| Crystal | System | Functional | Remark | Result |
|---|---|---|---|---|
| wurtzite GaN alloyed with Mg and Si at 4.17% and 4.17% of the cation sites, respectively | cell and ions relaxed to zero stress, one Ga44Mg2Si2N48 SQS cell, single ferroelectric domain | DFT-PBEsol | the same calculation in r2SCAN+rVV10 missed its lab check | piezoelectric strain coefficient d33 2.8 pm/V; piezoelectric strain coefficient d31 -1.5 pm/V; piezoelectric strain coefficient d15 -3.3 pm/V; thin-film piezoelectric coefficient d33,f along c, substrate-clamped 2.09 pm/V |
| Pca2_1 Hf0.5Zr0.5O2:(Al,Y) with 3.12% Al and 3.12% Y on the cation sublattice and 1.56% charge-compensating V_O on the O sublattice | zero stress, single Hf15Zr15AlYO63 SQS, single domain, axis 1 ∥ long axis, axis 3 ∥ P (fluorite reference) | DFT-HSE06 | not checked against measurements | piezoelectric strain coefficient d33 -1.8 pm/V; piezoelectric strain coefficient d31 -5.2 pm/V; piezoelectric strain coefficient d32 -1.6 pm/V; piezoelectric strain coefficient d15 -4.2 pm/V; piezoelectric strain coefficient d24 7.8 pm/V; thin-film piezoelectric coefficient d33,f along c, substrate-clamped -3.49 pm/V |
| polar orthorhombic (Pca21) HfO2 with La on 6.25% of the cation sites, Sc on 6.25% of the cation sites and compensating vacancies on 3.12% of the O sites | stress-free, one quasi-random Hf28La2Sc2O62 cell, single domain, axis 1 the long one and 3 along the polarization as counted from fluorite | DFT-HSE06 | not checked against measurements | piezoelectric strain coefficient d33 -2.2 pm/V; piezoelectric strain coefficient d31 -3.8 pm/V; piezoelectric strain coefficient d32 -2.5 pm/V; piezoelectric strain coefficient d15 -4.7 pm/V; piezoelectric strain coefficient d24 4.8 pm/V; thin-film piezoelectric coefficient d33,f along c, substrate-clamped -3.88 pm/V |
| wurtzite GaN alloyed with Be and Si at 16.7% and 16.7% of the cation sites, respectively | cell and ions relaxed to zero stress, one Ga32Be8Si8N48 SQS cell, single ferroelectric domain | DFT (LDA) | the same calculation in r2SCAN+rVV10 missed its lab check | piezoelectric strain coefficient d33 2.3 pm/V; piezoelectric strain coefficient d31 -1.1 pm/V; piezoelectric strain coefficient d15 -2.2 pm/V; thin-film piezoelectric coefficient d33,f along c, substrate-clamped 1.74 pm/V |
| wurtzite GaN with Sc on 33.3% of the cation sites | stress-free, one quasi-random Ga32Sc16N48 cell, single domain | DFT-PBEsol | the same calculation in r2SCAN+rVV10 missed its lab check | piezoelectric strain coefficient d33 13.4 pm/V; piezoelectric strain coefficient d31 -5.3 pm/V; piezoelectric strain coefficient d15 -3.5 pm/V; thin-film piezoelectric coefficient d33,f along c, substrate-clamped 7.69 pm/V |
| polar orthorhombic (Pca21) ZrO2 with Mg on 3.12% of the cation sites and Mo on 3.12% of the cation sites | zero stress, single Zr30MgMoO64 SQS, single domain, axis 1 ∥ long axis, axis 3 ∥ P (fluorite reference) | DFT-r2SCAN | not checked against measurements | piezoelectric strain coefficient d33 -2.8 pm/V; piezoelectric strain coefficient d31 -10.0 pm/V; piezoelectric strain coefficient d32 -3.4 pm/V; piezoelectric strain coefficient d15 -6.4 pm/V; piezoelectric strain coefficient d24 8.6 pm/V; thin-film piezoelectric coefficient d33,f along c, substrate-clamped -5.76 pm/V |
| wurtzite AlN with Mg on 6.25% of the cation sites and compensating vacancies on 2.08% of the N sites | stress-free, one quasi-random Al45Mg3N47 cell, single domain | DFT-r2SCAN | the same calculation in r2SCAN+rVV10 missed its lab check | piezoelectric strain coefficient d33 6.1 pm/V; piezoelectric strain coefficient d31 -2.4 pm/V; piezoelectric strain coefficient d15 -2.8 pm/V; thin-film piezoelectric coefficient d33,f along c, substrate-clamped 4.66 pm/V |
| polar orthorhombic (Pca21) ZrO2 with Ca on 6.25% of the cation sites and W on 6.25% of the cation sites | zero stress, single Zr28Ca2W2O64 SQS, single domain, axis 1 ∥ long axis, axis 3 ∥ P (fluorite reference) | DFT (LDA) | not checked against measurements | piezoelectric strain coefficient d33 -3.8 pm/V; piezoelectric strain coefficient d31 -1.4 pm/V; piezoelectric strain coefficient d32 -2.6 pm/V; piezoelectric strain coefficient d15 -1.9 pm/V; piezoelectric strain coefficient d24 9.9 pm/V; thin-film piezoelectric coefficient d33,f along c, substrate-clamped -5.21 pm/V |
| wurtzite Al0.67Sc0.33N with Ca on 8.33% of the cation sites and Si on 8.33% of the cation sites | stress-free, one quasi-random Al24Sc16Si4Ca4N48 cell, single domain | r2SCAN+rVV10 | this method missed its lab check | piezoelectric strain coefficient d33 24.5 pm/V; piezoelectric strain coefficient d31 -9.0 pm/V; piezoelectric strain coefficient d15 -2.9 pm/V; thin-film piezoelectric coefficient d33,f along c, substrate-clamped 12.68 pm/V |
| Pca2_1 HfO2:Zr (25% of cation sites) with the dopants placed in successive adjacent cation planes perpendicular to the polar phase's c axis | cell and ions relaxed to zero stress, Hf24Zr8O64 cell, single-domain state, 1 along the long axis, 3 along P measured from the fluorite phase | DFT (LDA) | not checked against measurements | piezoelectric strain coefficient d33 -2.7 pm/V; piezoelectric strain coefficient d31 -1.2 pm/V; piezoelectric strain coefficient d32 -2.0 pm/V; piezoelectric strain coefficient d15 -1.7 pm/V; piezoelectric strain coefficient d24 7.8 pm/V; thin-film piezoelectric coefficient d33,f along c, substrate-clamped -3.87 pm/V |
| wurtzite AlN with Zn on 6.25% of the cation sites and Mo on 2.08% of the cation sites | stress-free, one quasi-random Al44Zn3MoN48 cell, single domain | DFT-r2SCAN | the same calculation in r2SCAN+rVV10 missed its lab check | piezoelectric strain coefficient d33 5.6 pm/V; piezoelectric strain coefficient d31 -2.2 pm/V; piezoelectric strain coefficient d15 -2.5 pm/V; thin-film piezoelectric coefficient d33,f along c, substrate-clamped 4.23 pm/V |
| Al/F co-substituted polar orthorhombic ZrO2, Al at 3.12% of the cation sublattice and F at 1.56% of the anion sublattice | zero stress, single Zr31AlO63F SQS, single domain, axis 1 ∥ long axis, axis 3 ∥ P (fluorite reference) | DFT-PBEsol | not checked against measurements | piezoelectric strain coefficient d33 -2.3 pm/V; piezoelectric strain coefficient d31 -3.3 pm/V; piezoelectric strain coefficient d32 -3.0 pm/V; piezoelectric strain coefficient d15 -4.1 pm/V; piezoelectric strain coefficient d24 9.6 pm/V; thin-film piezoelectric coefficient d33,f along c, substrate-clamped -4.28 pm/V |
| wurtzite AlN alloyed with In and Gd at 4.17% and 4.17% of the cation sites, respectively | cell and ions relaxed to zero stress, one Al44In2Gd2N48 SQS cell, single ferroelectric domain | DFT (LDA) | the same calculation in r2SCAN+rVV10 missed its lab check | piezoelectric strain coefficient d33 6.8 pm/V; piezoelectric strain coefficient d31 -2.9 pm/V; piezoelectric strain coefficient d15 -3.7 pm/V; thin-film piezoelectric coefficient d33,f along c, substrate-clamped 4.83 pm/V |
| polar orthorhombic (Pca21) ZrO2 with Ce on 18.8% of the cation sites | zero stress, single Zr26Ce6O64 SQS, single domain, axis 1 ∥ long axis, axis 3 ∥ P (fluorite reference) | DFT-PBEsol | not checked against measurements | piezoelectric strain coefficient d33 -2.5 pm/V; piezoelectric strain coefficient d31 0.2 pm/V; piezoelectric strain coefficient d32 -2.7 pm/V; piezoelectric strain coefficient d15 -1.0 pm/V; piezoelectric strain coefficient d24 11.7 pm/V; thin-film piezoelectric coefficient d33,f along c, substrate-clamped -3.41 pm/V |
| Pca2_1 Hf0.5Zr0.5O2:(Y,Ge) with 6.25% Y and 3.12% Ge on the cation sublattice and 1.56% charge-compensating V_O on the O sublattice | zero stress, single Zr15Hf14Y2GeO63 SQS, single domain, axis 1 ∥ long axis, axis 3 ∥ P (fluorite reference) | r2SCAN+rVV10 | not checked against measurements; functionals disagree widely | piezoelectric strain coefficient d33 -1.6 pm/V; thin-film piezoelectric coefficient d33,f along c, substrate-clamped -3.06 pm/V |
| wurtzite AlN alloyed with Ca and Hf at 16.7% and 16.7% of the cation sites, respectively | cell and ions relaxed to zero stress, one Al32Ca8Hf8N48 SQS cell, single ferroelectric domain | r2SCAN+rVV10 | this method missed its lab check | piezoelectric strain coefficient d33 13.7 pm/V; piezoelectric strain coefficient d31 -5.7 pm/V; piezoelectric strain coefficient d15 -3.9 pm/V; thin-film piezoelectric coefficient d33,f along c, substrate-clamped 7.77 pm/V |